[PBEsol] KNaCa2Br6 (R3): static ε_r = 6.7
[HSE06] BaPt4In (F-43m), In_Pt^{0}, vs. pure elements, 24 atoms/cell (remark: doubtful: it includes the strain energy of another functional's geometry): defect formation enthalpy ΔH_f = 0.23 eV
[HSE06] ordered GaAs0.5Sb0.5 (Pmn21), (100) slab, 6.2 Å thick layer: surface energy per unit area = 0.60 J/m²
[rVV10] InGa3TeSe3 (P3m1), Sb substituting for Se (site 2 of 3), 1 in 12 (remark: doubtful: the moment doesn't fit the electron count, so bands are partly filled on this k-mesh): total spin moment m_s of the cell = 0.551 μB, highest spin moment of any atom = 0.040 μB
[PBEsol] Sc4Rh2Ga (R-3m), (0001) slab, 7.3 Å thick layer: surface energy per unit area = 1.11 J/m²
[r2SCAN] ZrBrCl (R3m), ultrathin sheet, 2L (remark: doubtful): ionization potential (IP) = 4.18 eV
[HSE06] Au8Ge (I4/mmm), (110) slab, 12.3 Å thick layer: density of states N(E) averaged over approximately E_F ± 0.2 eV = 0.223 states/eV per atom
[PBEsol] RuCuAl3 (I4mm): mean atomic volume = 13.6 A^3/atom
[PBEsol] Ca2Au2Zn (P4/mbm), (100) slab, 3.7 Å thick layer: workfunction = 2.87 eV
[r2SCAN] Sr2CoVO6 (Fm-3m): polycrystalline longitudinal elastic wave velocity v_l = 7.716 km/s, v_t (polycrystal) = 4.425 km/s, θ_D from the mean sound velocity = 659.9 K
[r2SCAN] Sr2Mg2GaSn (Pmc21): average nearest-neighbor distance around Ga (CN = 9) = 3.196 Å
[r2SCAN] B4PAsSb2 (Pmm2), Se_As, 1 of 8 replaced: lattice parameter a = 3.509 Å, lattice parameter b = 3.517 Å, c = 9.896 Å, mean distance between the dopant and its 4 nearest neighbours = 2.166 Å, ΔV_atom/V_atom = 0.075 %